Computed values

We ran r2SCAN + Landauer transport on the Σ11 (441)/(-2-25)[1-10] asymmetric tilt grain boundary in rock-salt TiN (remark: this method missed its lab check on pure metals' clean boundaries; may not be converged) and found that its resistance–area product (RA) is 1.86 fΩ m², its mean electron reflectivity seen from the (441) grain is 70.5 %, its mean electron reflectivity seen from the (-2-25) grain is 70.0 % and its ballistic Landauer conductance per unit area is 0.3770 ×10¹⁵ S/m².